Calculated properties

ωB97M-V//ωB97X-D3(BJ) gives gaseous ZrCpF (name: (cyclopentadienyl)fluorozirconium) (remark: a ground state's spin is unsure) a weight of Zr-centered 4d orbitals in the relaxed anion's excess-electron orbital of 81 %, a weight of C-centered 2p orbitals in the relaxed anion's excess-electron orbital of 11 %, a weight of Zr-centered 5s orbitals in the relaxed anion's excess-electron orbital of 4 % and an excess-electron orbital RMS radius (optimised anion) of 1.8 Å.

r2SCAN+rVV10//rev-vdW-DF2 predicts that the reaction CCHCHCHO* + O* → CCHCHCO* + OH* on W(110) (remark: not checked against measurements) has a ΔE_rxn (species adsorbed separately) of 0.57 eV.

r2SCAN meta-GGA gives O vacancy with added S near the amorphous HfO2/amorphous InGaZnO4 interface (0.8 Å into the a-InGaZnO4 from interface 1) (remark: one site in one model; a nearby site is lower; a lower state of another sort isn't counted; includes a wider rearrangement of the stack; a lower structure may be missing; the passivant doesn't stay bonded at the defect; not checked against measurements) a passivation reaction energy (negative if exothermic) exchanging atoms with orthorhombic S8 (Fermi level at mid-gap of amorphous InGaZnO4) of -1.17 eV and an energy of the passivation reaction with H2S that releases H2 (negative = exothermic), EF at midgap of amorphous InGaZnO4 of -0.89 eV.

rev-vdW-DF2 gives MoCl4* → MoCl3* + Cl* on Mo(110) precovered with 23.2 B/nm² (surface cell area 1.12 nm²) (remark: this method missed its lab check on clean surfaces' barriers; the barrier may be too low, as DFT didn't follow the whole path) a transition-state energy referenced to the vapor-phase reactant of -3.05 eV and a transition-state energy relative to that on the clean surface, both referenced to the gas phase of 2.52 eV.

r2SCAN meta-GGA gives an excess W atom in non-crystalline TaN (geometry-optimized from the largest cavities, site average) (remark: a learned potential made the glass) an electrons lost by W at the lowest-barrier hop's transition state (Bader analysis) of 1.08 e, a volume of the Bader basin of W at the easiest hop's saddle of 15.0 Å³, a magnetic moment of W at the saddle point of the lowest-barrier hop of 0.1 μB and a first-neighbor distance of W at the saddle of the hop with the lowest activation energy of 2.04 Å.

RPBE//rev-vdW-DF2 predicts that the reaction Ru(C6H6)(tmm)* → Ru(CH2C(CH)CH2)(C6H6)* + H* on Ru(0001) precovered with 12.6 O per nm² (1.59 nm² cell, tmm: trimethylenemethane) (remark: the barrier may be too low, as DFT didn't follow the whole path; any barrier to entering the layer is left out; the top lies below the separated reactants or products) has a transition-state energy referenced to the vapor-phase reactant of 2.20 eV.

r2SCAN meta-GGA predicts that an O atom (bonded to 4 Zn; 3.80 Å from the defect) at interstitial H (charge +1; as a hydroxyl; nearest metals Zn at 2.4 Å, Zn at 2.5 Å, Zn at 2.6 Å, In at 2.8 Å and In at 3.6 Å) in amorphous indium gallium zinc oxide with an atomic ratio of In:Ga:Zn = 4:2:3 (remark: such values missed their lab check; a learned potential made the glass; includes a lasting rearrangement of the glass) has an oxygen-17 quadrupolar coupling C_Q of 2.05 MHz and an electric field gradient asymmetry parameter of 0.79.

r2SCAN-D4//ωB97X-D3(BJ) predicts that gaseous V(OH)2⁻ (triplet, anion of: dihydroxovanadium) (remark: the singlet is spin-contaminated, so the true gap is probably about twice this; a ground state's spin is unsure) has a triplet-to-singlet electronic energy change of 0.27 eV.

PBEsol + Landauer transport gives the MnP-type NiSi(010)–F–MnP-type NiSi(010) junction with 3.5 F atoms per nm² (listed in order from bottom to top, close-packed rows aligned in plane) (remark: the same calculation in r2SCAN missed its lab check on sharp joins of pure metals; an idealized interface) a resistance-area product of 1.48 fΩ m², a mean electron reflection probability of 45.7 % and a Landauer–Büttiker conductance per unit area of 0.3095 ×10¹⁵ S/m².

HISS predicts that a substitutional chlorine impurity (Cl_O) in low-density (5.53 g cm⁻³) amorphous InGaZnO4 (O site, original bond lengths Ga–O 1.86 Å, Zn–O 1.94 Å, In–O 2.32 and 2.40 Å, EF at the CBM, referenced to ½Cl2 and ½O2) (remark: a learned potential made the glass; not checked against measurements; one site in one model; a lower form of another sort isn't counted) has an E_form, charge state +1 of 2.53 eV.

HSE06 hybrid DFT gives an O vacancy with 2 N in place of 2 O beside it near the interface of amorphous HfO2 on amorphous In2O3 (1.3 Å into the a-In2O3 from interface 1) (remark: one site in one model; one charge is only metastable; the glass itself may hold the carrier; this method missed its lab check) an Et − Ev (+2/+1), a-In2O3 of 2.86 eV and an Et − Ev (+2/0), a-In2O3 of 2.27 eV.

RPA+rSE@PBEsol//r2SCAN+rVV10 gives TiCl4 adsorbate on a substrate-free WS2 monolayer (intact molecule, surface coverage 0.72 nm^-2) (remark: not checked against measurements) an Ead (negative values indicate attraction to the surface) of -0.45 eV.